Simulation summary

Formula  System  Functional  Remark  O 1s binding energy (referenced to the vacuum level of the adsorbate-free surface, calibrated to one measured line) [eV]  O 1s BE shift from the substrate signal [eV]
OH-terminated amorphous HfO2 (6.7 OH nm⁻²)  surface O atom (bonded to 2 H and Hf; donating an H bond to O; 1.1 Å below the adsorbate-free surface's top heavy atom) beside intact adsorbed NbCl5, θ = 0.84 nm⁻²  HSE06 ΔSCF on r²SCAN+rVV10 geometries  its lab check passed, but had no case like this; one small patch, and a learned potential made the glass; a bond of the surface opens  538.23  3.88